First-principles data

HSEsol gives AgTe6Ti3 in R-3, #148 a density of states within about 0.2 eV of the Fermi level of 0.412 states/eV per atom.
DFT (r2SCAN) gives the (001) surface of Al8Au in I4/mmm, #139 (8.0 Å film) a density of states within about 0.2 eV of the Fermi level of 0.449 states/eV per atom.
DFT (r2SCAN) gives a thin film exposing the (010) face of AlNi5 (about 11 Å thick ({110} on the underlying cubic axes)) a density of states within about 0.2 eV of the Fermi level of 0.929 states/eV per atom, a spin polarisation near the Fermi level of -52.67 % and a largest spin moment on one atom of 0.569 μB.
BEEF-vdW gives the (100) surface of Fe3PtNi2 in Pmma (5.5 Å film) a density of states within about 0.2 eV of the Fermi level of 0.996 states/eV per atom, a spin polarisation near the Fermi level of -60.84 % and a largest spin moment on one atom of 3.065 μB.
rVV10 predicts that a free-standing 2D crystal of Se4SnV in C2/m, #12 (2 layers) has a density of states within about 0.2 eV of the Fermi level of 0.524 states/eV per atom, a spin polarisation near the Fermi level of 47.00 % and a largest spin moment on one atom of 1.167 μB.
DFT-PBEsol predicts that the (100) surface of FeS2Tl in C2/m, #12 (15.1 Å film) (remark: not the ground state; doubtful) has a density of states within about 0.2 eV of the Fermi level of 0.630 states/eV per atom.
optB88-vdW gives CoPPd in P4/nmm, #129 a density of states within about 0.2 eV of the Fermi level of 0.258 states/eV per atom.
r²SCAN+rVV10 predicts that Zr2CoNi in P21/m has a density of states within about 0.2 eV of the Fermi level of 0.803 states/eV per atom.
mBEEF gives the (001) surface of IrTa in I41/amd, #141 (10.4 Å film) a density of states within about 0.2 eV of the Fermi level of 0.819 states/eV per atom.
DFT-PBEsol gives the (110) surface of Co2NiRu2Si10 in C2/m, #12 (9.1 Å film) a density of states within about 0.2 eV of the Fermi level of 0.422 states/eV per atom.
vdW-DF-cx predicts that the (0001) surface of Au6GeBi2 in P-3m1 (17.4 Å film) has a density of states within about 0.2 eV of the Fermi level of 0.369 states/eV per atom.
optB88-vdW gives the (100) surface of Al2Pt5Y in I4/mmm, #139 (4.1 Å film) (remark: doubtful) a density of states within about 0.2 eV of the Fermi level of 0.502 states/eV per atom.
HISS predicts that the (10-10) surface of Nb5Ta4 in P-3m1, #164 (12.0 Å film) has a density of states within about 0.2 eV of the Fermi level of 1.020 states/eV per atom.
HSE12 predicts that the (001) surface of Nb6Mo5Rh in Immm (6.8 Å film) has a density of states within about 0.2 eV of the Fermi level of 0.827 states/eV per atom.
DFT (r2SCAN) predicts that the (10-10) surface of IrNi in R-3m, #166 (3.8 Å film) has a density of states within about 0.2 eV of the Fermi level of 1.075 states/eV per atom, a spin polarisation near the Fermi level of -35.14 % and a largest spin moment on one atom of 1.096 μB.
GAM gives the (110) surface of Au2RhZn3 in P4/mmm, #123 (8.6 Å film) (remark: doubtful) a density of states within about 0.2 eV of the Fermi level of 0.362 states/eV per atom.
HISS gives the (110) surface of Fe2PtPdNi2 in P4/mmm (11.1 Å film) a density of states within about 0.2 eV of the Fermi level of 0.222 states/eV per atom.
r²SCAN+D3(BJ) predicts that the (110) surface of Cu4GaY5 in P4/mmm, #123 (9.7 Å film) has a density of states within about 0.2 eV of the Fermi level of 0.753 states/eV per atom.
DFT (r2SCAN) gives AuSnSb2 in Cmmm a density of states within about 0.2 eV of the Fermi level of 0.435 states/eV per atom and a mean Fermi velocity of 9.659 10⁵ m/s.
hybrid DFT (HSE06) gives the (010) surface of Sr2PdNiAs4 in Amm2 (11.1 Å film) a density of states within about 0.2 eV of the Fermi level of 0.403 states/eV per atom.
MVS gives the (010) surface of Ge3Pd2Sc2 in Cmcm, #63 (8.8 Å film) a density of states within about 0.2 eV of the Fermi level of 0.504 states/eV per atom.
BEEF-vdW predicts that the (010) surface of CoCuInBi in Pmc21 (16.4 Å film) has a density of states within about 0.2 eV of the Fermi level of 0.777 states/eV per atom.
r²SCAN+D3(BJ) gives MoNbS3Se in Pm, #6 a density of states within about 0.2 eV of the Fermi level of 0.523 states/eV per atom.
DFT (r2SCAN) predicts that the (010) surface of CoGe2Zr2 in C2/m, #12 (7.9 Å film) has a density of states within about 0.2 eV of the Fermi level of 0.804 states/eV per atom.
DFT (LDA) predicts that the (110) surface of NTiW in I41md, #109 (8.9 Å film) has a density of states within about 0.2 eV of the Fermi level of 0.787 states/eV per atom.
DFT-PBEsol predicts that the (010) surface of Al2As3B3Sb2 in Imm2, #44 (7.5 Å film) (remark: doubtful: the cells may differ in a second way, such as a distortion that only some of them made, so their differences needn't come from the stated change) has a density of states within about 0.2 eV of the Fermi level of 0.198 states/eV per atom.
r²SCAN+SOC predicts that the (110) surface of V3W in Fm-3m, #225 (8.5 Å film) has a density of states within about 0.2 eV of the Fermi level of 1.217 states/eV per atom.
TASK gives the (100) surface of Ge2WZr2 in P4/mbm, #127 (10.2 Å film) a density of states within about 0.2 eV of the Fermi level of 0.592 states/eV per atom.
HSE06+D3(BJ) gives a sheet of ZrNbTe4 in C2/m (1 layer) a density of states within about 0.2 eV of the Fermi level of 0.422 states/eV per atom.
HISS+SOC gives the (100) surface of HfNi2Cu in I4/mmm (5.6 Å film) a density of states within about 0.2 eV of the Fermi level of 0.616 states/eV per atom.
vdW-DF2 predicts that the (100) surface of ScAgGa in Immm (4.5 Å film) has a density of states within about 0.2 eV of the Fermi level of 1.085 states/eV per atom.
hybrid DFT (HSE06) gives Co2MgZr in Fm-3m, #225 a density of states within about 0.2 eV of the Fermi level of 0.128 states/eV per atom.